At the DFT-LDA level, orthorhombic Hf2ZrN (hafnium zirconium nitride) (Cmmm, #65) shows a density of states within about 0.2 eV of the Fermi level of 0.447 states/eV per atom and a mean Fermi velocity of 4.104 10⁵ m/s.

According to DFT-LDA, tetragonal Ba2AlO4 (barium aluminum oxide) (I4/mmm, #139) has a density of states within about 0.2 eV of the Fermi level of 0.985 states/eV per atom.